{"formula": "NbW3C4", "sg": "Imm2", "case": "-1.5% biaxial strain in the (100) plane", "xc": "MACE-MPA-0 (machine-learned potential)", "cell volume per atom [A^3/atom]": 10.4}
{"formula": "Zr3CN2", "sg": "P-3m1, no. 164", "case": "ε_biax = -0.75% in the (11-20) plane", "xc": "PET-OMat-S (machine-learned potential)", "E_strained − E_unstrained [meV per atom]": 2.047, "mean biaxial stress (tension positive) [GPa]": -3.521}
{"formula": "RuSbBr6", "sg": "P-31m, no. 162", "case": "lattice parameters set to RuIrBr6 values", "xc": "r2SCAN+rVV10", "DOS within ~0.2 eV of EF [states/eV per atom]": 0.655, "spin polarization near the Fermi level [%]": -66.46, "maximum spin magnetic moment on a single atom [μB]": 0.540}
{"formula": "LiAgO2 (lithium silver oxide)", "sg": "C2/m, no. 12", "case": "at a pressure of 10 GPa", "xc": "MACE-MPA-0 (machine-learned potential)", "cell volume per atom [A^3/atom]": 10.1}
{"formula": "Au3Ag intermetallic", "sg": "Pmmn, no. 59", "xc": "PET-MAD-S 1.6 (machine-learned potential)", "cell volume per atom [A^3/atom]": 17.8}
{"formula": "Al2SeS", "case": "sheet", "xc": "HSE06@PBE", "remark": "doubtful", "electron affinity [eV]": 3.73}
{"formula": "PbTa4C4Sn", "sg": "P3m1, no. 156", "xc": "LDA", "DOS within ~0.2 eV of EF [states/eV per atom]": 0.233}
{"formula": "BN (boron nitride)", "case": "free-standing 2D crystal, +0.75% equibiaxial in-plane strain", "xc": "MACE-MPA-0 (machine-learned potential)", "E_strained − E_unstrained [meV per atom]": 2.493, "mean in-plane stress (σxx + σyy)/2 (negative in compression) [N/m]": 1.934}
{"formula": "Pd2Pt4GeSi2", "sg": "Immm, no. 71", "case": "+3% [010] uniaxial strain", "xc": "r²SCAN", "largest Ge–ligand distance in the first coordination shell [Å]": 2.568, "average transverse strain [%]": -1.221}
{"formula": "KScSiO4", "sg": "P63", "case": "on the lattice of KAlSiO4", "xc": "HSE06", "calculated energy band gap [eV]": 6.08}
{"formula": "BaAg2ZrTe4 (barium silver zirconium telluride)", "sg": "Cmm2, no. 35", "case": "-0.5% [010] uniaxial strain", "xc": "GGA-PBE", "harmonic average of the effective mass of holes over crystal directions [mₑ]": 0.565, "E_strained − E_unstrained [meV per atom]": 0.193, "uniaxial stress (+ tensile, − compressive) [GPa]": -0.285}
{"formula": "InGa3P3As", "sg": "Cm", "case": "-3% biaxial strain in the (001) plane", "xc": "GFN1-xTB (tight binding)", "cell volume per atom [A^3/atom]": 22.6}
{"formula": "Hg6S5Se", "sg": "P3m1", "xc": "TASK", "remark": "doubtful: the gap is so narrow that the bands may be inverted", "harmonic average of the effective mass of holes over crystal directions [mₑ]": 0.150}
{"formula": "SnSi2O6", "sg": "C2/c, no. 15", "case": "ε_biax = +1% in the (100) plane", "xc": "SevenNet-0 (machine-learned potential)", "E_strained − E_unstrained [meV per atom]": 1.655, "mean biaxial stress (tension positive) [GPa]": 2.099}
{"formula": "GeSc2Te4", "case": "free-standing 2D crystal", "xc": "HSE03", "calculated energy band gap [eV]": 0.00}
{"formula": "PtCu3", "sg": "Pm-3m", "xc": "GGA-PBE", "bulk elastic modulus [GPa]": 167}
{"formula": "ScVMo2 intermetallic", "sg": "P2/m, no. 10", "case": "ε_biax = +3% in the (010) plane", "xc": "GGA-PBEsol", "largest V–ligand distance in the first coordination shell [Å]": 3.281, "strain component in the direction normal to (010) [%]": -3.412}
{"formula": "CoFePt3Ni3 intermetallic", "sg": "P-4m2, no. 115", "xc": "GGA-PBE", "cell volume per atom [A^3/atom]": 13.0}
{"formula": "Hg3Mg3As2P", "sg": "P-6, no. 174", "xc": "GGA-PBE", "calculated energy band gap [eV]": 0.00}
{"formula": "WGeSi", "sg": "Fdd2, no. 43", "xc": "r²SCAN", "crystallographic density Dx [g/cm3]": 11.07, "nearest-neighbor distance averaged over all atoms [Å]": 2.628, "a-axis length [Å]": 4.661, "lattice parameter b [Å]": 9.062, "lattice parameter c [Å]": 8.083, "W-site bond length averaged over the 10 nearest neighbours [Å]": 2.672}
{"formula": "Al4AsSb3", "sg": "Cm", "case": "+0.75% biaxial strain in the (010) plane", "xc": "GGA-PBE", "average electron effective mass [mₑ]": 0.09}
{"formula": "zinc-blende SiGe", "sg": "F-43m", "xc": "GGA-PBEsol", "G_Hill [GPa]": 56.28, "polycrystalline Young's modulus (Hill) [GPa]": 137.3, "C11 [GPa]": 137.7, "C12 [GPa]": 53.59, "C44 [GPa]": 68.40}
{"formula": "InOCl (indium oxychloride)", "case": "free-standing 2D crystal", "xc": "GGA-PBEsol", "calculated energy band gap [eV]": 2.74}
{"formula": "MoSSe", "case": "free-standing 2D crystal", "xc": "PBEsol+SOC", "remark": "doubtful", "electron affinity [eV]": 3.65}